Computed values

Crystal  Space group  System  Functional  Remark  Result
amorphous SiO₂ with 4.1×10¹⁴ OH/cm²  -  W(CO)6 adsorbed on a full inhibitor layer of (dimethylamino)trimethylsilane (bound by SiMe3(NMe2) + H* → SiC3H9* + C2H7N; 2.8 per nm²), 1.45 nm² cell  transition-state theory on HSE06-D3(BJ)//r²SCAN+rVV10  not checked against measurements; one patch of a glass that a learned potential made; the slab has a lower form; with estimated vibrations  Arrhenius activation energy of molecular desorption (250 °C) 0.53 eV; log10 of the rate constant of molecular desorption in s⁻¹ (150 °C) 10.2; log10 of the rate constant of molecular desorption in s⁻¹ (250 °C) 11.5; log10 of the rate constant of molecular desorption in s⁻¹ (350 °C) 12.3
W–N(CH₃)₂ bond cleavage in adsorbed W(N(CH₃)₂) on W(110), with both fragments staying adsorbed  -  -  RPBE//rev-vdW-DF2  this method puts whole depositions too far uphill  reaction energy (each species adsorbed separately) -0.06 eV
marcasite-type NiSb₂  -  r2SCAN structure, axes c < a < b  r²SCAN + Boltzmann transport with a constant relaxation time  this method missed its lab check on Hall coefficients for a constant mean free path; the mean Hall coefficient's sign depends on the scattering that is assumed  ordinary weak-field Hall coefficient at 295 K (negative if electron-like) (field along a) 1.73 ×10⁻¹⁰ m³/C; ordinary weak-field Hall coefficient at 295 K (negative if electron-like) (field along b) 2.88 ×10⁻¹⁰ m³/C; ordinary weak-field Hall coefficient at 295 K (negative if electron-like) (field along c) -0.381 ×10⁻¹⁰ m³/C; ordinary weak-field Hall coefficient at 295 K (negative if electron-like) (averaged over directions) 1.41 ×10⁻¹⁰ m³/C
glassy InGaZnO₄  -  O atom (of a hydroxyl; neighbours Ga at 1.87 Å (which has 4 O), Zn at 2.09 Å (4 O), Zn at 2.09 Å (4 O); H at 1.000 Å; 1.0 Å from the defect) at interstitial H (charge +1; as a hydroxyl; nearest metals Ga at 2.5 Å, Zn at 2.5 Å, Zn at 2.5 Å, Zn at 2.6 Å and Ga at 3.0 Å), 1 eV broadening, energy scale calibrated to ZnO's measured peak  r²SCAN with half a core hole  not checked against measurements; a learned potential made the glass  peak cross-section of the O K-edge absorption (the only peak) 1.94 Mb
gas-phase reaction [Ge(NMe2)2]2 → 2 Ge(NMe2)2  -  -  a collision-limit estimate on ωB97M-V//PBE0-D3(BJ)  not checked against measurements  log10 of an upper bound on the high-pressure rate constant in s⁻¹ (200 °C) 10.7; log10 of an upper bound on the high-pressure rate constant in s⁻¹ (300 °C) 12.2
single gas-phase pair of neutral Ta and W atoms  -  lowest electronic state found, head-on collision, by centre-of-mass energy  scalar-relativistic ωB97M-V  not checked against measurements  distance of closest approach (at 300 eV) 0.972 Å; distance of closest approach (at 1000 eV) 0.753 Å; distance of closest approach (at 3000 eV) 0.575 Å
4H-SiC  P63mc  interstitial H, net spin 1 μB at charge 0 and 0 μB at charge -1, in a metastable form at charge -1  HISS  one charge is never the lowest (negative U); from an extrapolated curve; such barriers missed their lab check, and real ones can be far lower  classical capture barrier from the configuration-coordinate curves (hole capture at charge -1) 0.29 eV
c-Si  -  Cᵢ–Ga(Si), net spin 0 μB at charge +1 and 1 μB at charge 0, in a metastable form at charge 0  DFT-r2SCAN  it has rearranged away from the named sites  mass-weighted displacement ΔQ between the charge states (+1/0) 8.97 amu^½ Å; largest displacement of an atom between the charge states (+1/0) 1.02 Å
H₂O* + Cl* → HCl* + OH* step on the (321) surface of Mo  -  -  harmonic transition-state theory on RPBE//rev-vdW-DF2  -  log10 of the forward rate constant in s⁻¹ (200 °C, per site at unit coverages) 1.6; log10 of the forward rate constant in s⁻¹ (300 °C, per site at unit coverages) 3.4; log10 of the forward rate constant in s⁻¹ (400 °C, per site at unit coverages) 4.7; log10 of the backward rate constant in s⁻¹ (300 °C, per site at unit coverages) 12.4
single gas-phase pair of neutral Al and Cd atoms  -  lowest electronic state found, relative to the separate atoms  scalar-relativistic LDA  not checked against measurements  interaction energy (1.8 Å apart) 3.636 eV; interaction energy (2 Å apart) 1.189 eV; interaction energy (2.2 Å apart) 0.012 eV; interaction energy (2.4 Å apart) -0.503 eV; interaction energy (2.6 Å apart) -0.675 eV
gaseous InCl(OtBu)  -  name: (tert-butoxo)chloroindium  PBE0-D3(BJ)//ωB97X-D3(BJ)  not checked against measurements; the ion is at best metastable  adiabatic ionization energy 7.40 eV
Ge(100)-(2×1), with one H on each dimer atom  -  loss peak (mostly the Ge-H stretch of GeH bonded to three Ge) in the infrared difference spectrum (after less before, reacting groups only, field normal to the surface, 20 cm-1 line width) of the step Ge-H* + MoO2Cl2 → Ge-MoO2Cl* + HCl, 1.3 nm² cell  r²SCAN+rVV10  not checked against measurements; this method's intensities are noisy on Si and Ge, and weak ones by twofold or more; the product may have lower forms  infrared intensity lost (per cell, as that of one line of the same height) 85 km/mol
fcc Ir(111)/C/fcc Ir(111) junction with 12.1 C atoms per nm²  -  listed from the bottom up, close-packed rows parallel, the two leads aligned  DFT-r2SCAN  an idealized interface; a lower structure may exist  mean Bader charge of the interlayer's C atoms -0.45 e; shortest C-Ir distance 1.94 Å
Zr at the coincidence interface of Mo(110) with Al-terminated α-Al2O3(0001)  -  one solute atom per 0.77 nm², matched at 11:4 surface cells, rotated by 7.1°, Al2O3 strained by 2.4% and -3.9%  DFT-PBEsol  not checked against measurements; an idealized interface, with no sites tried inside the Al2O3; the cell's two interfaces act on each other across the thin layer  segregation energy from a substitutional site in bulk Mo (negative if bound) (most stable site) -1.86 eV
gaseous Nb(NtBu)(NEt2)⁺  -  doublet, rearranged, cation of: (tert-butylimido)(diethylamido)niobium  ωB97X-D3(BJ)  -  shortest Nb-N distance 1.714 Å
fluorinated monoclinic HfO₂(1̄11) surface at a F coverage of 18.3 nm⁻²  -  reaction Hf(py)* + 4 F* → Hf vacancy + HfF4(py)(g) (py = pyridine) at a top Hf atom (originally bonded to already come out onto the surface, 6.3 Å from its site, and has 6 F), in a rebuilt form of the surface, 1.31 nm² cell  r²SCAN+rVV10  not checked against measurements; the surface has many rebuilt forms, and lower ones may exist; the surface is metastable, as it has a lower form  desorption energy of the etch product 3.53 eV
single gas-phase pair of neutral Kr and Tl atoms  -  lowest electronic state found  scalar-relativistic r²SCAN  -  energy of the next electron configuration found above the lowest (0.35 Å apart) 0.46 eV; energy of the next electron configuration found above the lowest (0.4 Å apart) 0.79 eV; energy of the next electron configuration found above the lowest (0.45 Å apart) 0.54 eV; energy of the next electron configuration found above the lowest (0.6 Å apart) 0.45 eV; energy of the next electron configuration found above the lowest (0.7 Å apart) 0.39 eV; energy of the next electron configuration found above the lowest (0.8 Å apart) 0.28 eV
the reaction CH3C* → CH3* + C* on Si-terminated tetragonal MoSi2(112)  -  -  rev-vdW-DF2  this method missed its lab check  activation barrier from the adsorbed reactant 2.40 eV
NH₃ on fluorinated alpha-Al₂O₃(0001) with 15.3 bridge-bonded F per nm²  -  coverage 0.73 per nm², intact  rev-vdW-DF2//r²SCAN+rVV10  not checked against measurements  adsorption energy (negative if bound) -0.15 eV
a-InGaZnO (In:Ga:Zn = 3:1:2)  -  O atom (neighbours Zn at 1.96 Å (which has 4 O), Zn at 1.97 Å (4 O), Zn at 1.98 Å (4 O), Zn at 2.01 Å (4 O)), defect-free, quenched sample 3, rearranged to a lower form, 1 eV broadening, energy scale calibrated to ZnO's measured peak  LAK with a full core hole on r²SCAN geometries  such values missed their lab check; a learned potential made the glass  onset of the O K-edge absorption (where the cross-section reaches 0.25 Mb) 532.31 eV; centroid of the O K-edge absorption (over 528 to 548 eV) 538.31 eV; peak energy of the O K-edge absorption (1st of 2 peaks) 536.4 eV; peak energy of the O K-edge absorption (2nd of 2 peaks) 541.2 eV
substitutional N at the O site in amorphous In₂O₃  -  at an O site originally bonded to In at 2.06 Å, In at 2.08 Å, In at 2.19 Å, In at 2.24 Å  HISS  a learned potential made the glass; not checked against measurements, and a related check on crystals missed; a single hole may be bound too weakly; one site in one model  effective correlation energy U -0.36 eV
bare Ru(0001)  -  Co atom (in C5H5Co; bonded to 5 C, and to 3 Ru of the surface) of the adsorbed product of the step Co(C5H5)(CO)* → Co(C5H5)* + CO* (earlier: CoCp(CO)2 dissociates at its bond to CO), coverage 0.99 per nm²  RPBE ΔSCF on r²SCAN+rVV10 geometries  not checked against measurements; not fully relaxed in its magnetic state; may be in another magnetic state; the product may have lower forms; less sure for a transition metal in a compound  core-level Co 2p3/2 binding-energy shift (relative to Co bonded to 7 C in gaseous CoCp(CO)2, after adding the adsorbate-free surface's work function) -2.99 eV
ML MoS₂ atop polar ML CuGaP₂Se₆  -  2×2 on 1×1 cells, the polar layer strained to fit, as the polar layer's dipole switches from away from MoS2 to toward it  rev-vdW-DF2 with spin-orbit coupling  not checked against measurements  change in the valence band offset (MoS2's edge minus the polar layer's) -0.222 eV; change in the conduction band offset (MoS2's edge minus the polar layer's) -0.296 eV; change in the mean electrostatic potential at MoS2's atoms relative to the polar layer's 0.242 V
substitutional Sn on the Mo site next to S vacancy in freestanding 2H-MoS₂ monolayer  -  -  DFT-HSE06  a lower bound, as the guest's own compounds aren't counted; not checked against measurements  formation energy when neutral (Mo-rich, with Sn from α-Sn) 5.95 eV; formation energy when neutral (S-rich, with Sn from α-Sn) 4.49 eV
process Hf(OH)₃(OHf(OH)₃) + H₂O → Hf(OH)₄ + Hf(OH)₄ under aqueous conditions  -  undissociated molecules at 1 mol/L in pure water, no explicit solvent  ωB97M-V/SMD//B3LYP-D4  checked against only a few measurements  Gibbs energy of reaction at 25 °C 4.7 kJ/mol; electronic energy of reaction 36.6 kJ/mol
bare anatase TiO2(101)  -  O atom (bonded to H and C; donating an H bond to O) of intact adsorbed HCOOH, coverage 0.86 per nm²  HSE06 ΔSCF on r²SCAN+rVV10 geometries  not checked against measurements  core-level O 1s binding-energy shift (relative to O bonded to H and C in gaseous HCOOH) -1.52 eV
2D heterojunction of monolayer BN and polar α-In₂Se₃-structured monolayer In₂Te₃  -  √3×√3 on 1×1 cells, rotated by 30°, the polar layer strained to fit, as the polar layer's dipole switches from away from BN to toward it  rev-vdW-DF2 with spin-orbit coupling  not checked against measurements  change in the mean electrostatic potential at BN's atoms relative to the polar layer's 0.766 V
an O vacancy near the interface of amorphous Al2O3 on amorphous In3GaZn2O8  -  2.6 Å into the amorphous In3GaZn2O8 from interface 1  DFT-HSE06  one site in one model; a metastable level; the glass itself may hold the carrier; the defect moves or rebonds away from this site; a lower structure may be missing; this method missed its lab check  transition level above valence band of amorphous In3GaZn2O8 (+2/+1) 2.20 eV
bare TiN(100) versus amorphous Si3N4 with 4.3 NH2 and 4.3 NH per nm²  -  initial uptake of (2,4-dimethylpentadienyl)(ethylcyclopentadienyl)ruthenium after the inhibitor acetic acid (100 Pa; a full layer wherever it stays), precursor at 10 Pa  transition-state theory on rev-vdW-DF2//r²SCAN+rVV10 (no better than guessing on published processes)  this method missed its lab check on sticking probabilities; first steps on ideal surfaces, not a film's selectivity; one patch of a glass that a learned potential made; the slab has a lower form; this approach missed its lab check on selectivity; uptake on Si3N4 is rough; uptake on TiN(100) may be too low  log10 of the uptake rate on TiN(100) over that on Si3N4 (150 °C) -37.9; log10 of the uptake rate on TiN(100) over that on Si3N4 (250 °C) -30.8; log10 of the uptake rate on TiN(100) over that on Si3N4 (350 °C) -26.0
glassy Ga₂O₃  -  O atom (neighbours Ga at 1.83 Å (which has 4 O), Ga at 1.92 Å (6 O), Ga at 1.97 Å (5 O); 2.5 Å from the defect) at interstitial H (charge -1; as H on metal; nearest metals Ga at 1.6 Å, Ga at 2.0 Å, Ga at 2.7 Å, Ga at 2.8 Å and Ga at 3.2 Å)  DFT-r2SCAN  such values missed their lab check; a learned potential made the glass; usually not the lowest form at this charge; the sign means little, as η is near 1  quadrupole coupling C_Q of ¹⁷O -2.36 MHz; field-gradient asymmetry η 0.99
aqueous cleavage of the Si-H bond of Si(OSiH3)3-H (a cluster model of silicon's native oxide) by water (helped by F⁻)  -  3 further explicit waters, etchant at 1 mol/L, associative path  r²SCAN-D4/SMD//B3LYP-D4  this method missed its lab check  Gibbs energy barrier at 25 °C (largest rise from the reactants or any minimum reached first) 71.2 kJ/mol; log10 of the Eyring rate per bond in s⁻¹ (25 °C, 1 mol/L of etchant) 0.3
amorphous In-Zn oxide (In:Zn = 1:1)  -  O atom (bonded to 1 In and 3 Zn; 2.71 Å from the defect) at an O vacancy (charge +2; the missing O was bonded to 3 In; nearest metals In at 1.9 Å, In at 2.1 Å, In at 2.6 Å, Zn at 2.9 Å and Zn at 3.3 Å)  LAK on r²SCAN geometries  such values missed their lab check; a learned potential made the glass  quadrupole coupling C_Q of ¹⁷O -2.03 MHz